compound; space group; method; result; measured
gadolinium iodide (GdI3); R-3; r2SCAN+rVV10; "theoretical density 5.20 g cm⁻³; cohesive energy 3.76 eV/atom"; GdI3 (R-3): density 5.2 g/cm³ (single crystal, Ce-doped)
BrCs4IPd; I212121; r2SCAN+rVV10; "theoretical density 4.46 g cm⁻³; E_compound − E_competing phases 43 meV/atom; cohesive energy 2.56 eV/atom"; -
strontium diazenide (SrN2); Pa-3; PBE; "theoretical density 3.67 g cm⁻³; E_compound − E_competing phases 167 meV/atom; cohesive energy 4.38 eV/atom"; -
AuCs3Se; Pnma; PBE; "theoretical density 4.00 g cm⁻³; E_compound − E_competing phases 50 meV/atom; cohesive energy 2.29 eV/atom"; -
Bi3Br2IrSn; Cm; PBE; "theoretical density 7.33 g cm⁻³; E_compound − E_competing phases 19 meV/atom; cohesive energy 3.32 eV/atom"; -
Ac2ClInSe4; C2/m; r2SCAN+rVV10; "theoretical density 6.96 g cm⁻³; E_compound − E_competing phases 53 meV/atom; cohesive energy 4.71 eV/atom"; -
Na3Mg3As2P; P4/nmm; r2SCAN; "theoretical density 2.67 g cm⁻³; E_compound − E_competing phases 1 meV/atom; cohesive energy 2.73 eV/atom"; -
AlBFKO3; P321; r2SCAN; "theoretical density 2.52 g cm⁻³; cohesive energy 5.83 eV/atom"; -
LaMg3N3; P63/m; r2SCAN; "theoretical density 3.83 g cm⁻³; E_compound − E_competing phases 137 meV/atom; cohesive energy 4.30 eV/atom"; -
Fe(SeO4)F; C2/c; r2SCAN+U; theoretical density 4.01 g cm⁻³; -
BC5La; Amm2; r2SCAN; "theoretical density 4.52 g cm⁻³; E_compound − E_competing phases 34 meV/atom; cohesive energy 7.12 eV/atom; Fermi-level density of states 0.11 per eV per atom"; -
magnesium telluride (MgTe); P42/mnm; PBE; "theoretical density 3.50 g cm⁻³; E_compound − E_competing phases 27 meV/atom; cohesive energy 2.81 eV/atom"; "MgTe (phase not stated): cohesive energy 2.86 eV per atom (heats of formation); MgTe (β, wurtzite, P63mc): density 3.81 g/cm³"
F6KRbV2; P63/mmc; r2SCAN+U; "theoretical density 3.74 g cm⁻³; E_compound − E_competing phases 42 meV/atom"; -
B4CrYb; Cmmm; r2SCAN; "theoretical density 7.72 g cm⁻³; E_compound − E_competing phases -97 meV/atom; cohesive energy 5.67 eV/atom; Fermi-level density of states 0.77 per eV per atom"; -
Gd2MoO5; C2/m; PBE; "theoretical density 7.29 g cm⁻³; E_compound − E_competing phases 19 meV/atom; cohesive energy 6.58 eV/atom; Fermi-level density of states 0.36 per eV per atom"; -
SrAlGe; P-6m2; r2SCAN; "theoretical density 4.07 g cm⁻³; E_compound − E_competing phases -2 meV/atom; cohesive energy 3.65 eV/atom; Fermi-level density of states 0.39 per eV per atom"; -